SevenNet-0 (machine-learned potential) gives trigonal Hf2MoCN2 [#164] a lowest optical phonon at the zone centre (negative if imaginary) of 86.31 cm⁻¹. PBEsol gives orthorhombic GeSiC [Imm2, orthorhombic] (ε<sub>biax</sub> = -1% in the (001) plane) a lattice constant a of 3.335 Å, a lattice constant b of 3.385 Å, a lattice constant c of 14.87 Å, a density of 4.460 g/cm³, a mean distance to the nearest neighbour of 2.032 Å and a shortest distance from C to its first shell of neighbours of 1.954 Å. PBE+U gives orthorhombic CaMnBO4 [#37] a volume of 14.0 Å³ per atom. PBE gives monoclinic PtPd<sub>3</sub>SiGe<sub>3</sub> [Pm, monoclinic] (ε<sub>biax</sub> = +2% in the (001) plane) a density of states within about 0.2 eV of the Fermi level of 0.265 states/eV per atom, an energy relative to the unstrained cell of 7.040 meV/atom and a mean in-plane stress, positive in tension of 3.297 GPa. PBE gives tetragonal ordered Hf<sub>0.5</sub>Ti<sub>0.5</sub>N [P4/nmm, tetragonal] an elastic constant C33 of 499.3 GPa, an elastic constant C44 of 129.9 GPa, a Poisson's ratio (Hill average) of 0.238, a longitudinal speed of sound in a polycrystal of 6.913 km/s, a transverse speed of sound in a polycrystal of 4.055 km/s and an elastic Debye temperature of 604.8 K. LDA gives orthorhombic FeCoB [Ima2, orthorhombic] (ε<sub>biax</sub> = +1.5% in the (001) plane) (remark: doubtful) a density of states within about 0.2 eV of the Fermi level of 0.797 states/eV per atom. PBE predicts that orthorhombic HfNbSi<sub>2</sub> [Pmmn, orthorhombic] has a formation energy of -0.42 eV per atom. WC predicts that La4B2N5 [C2/m] has a computed band gap of 0.00 eV.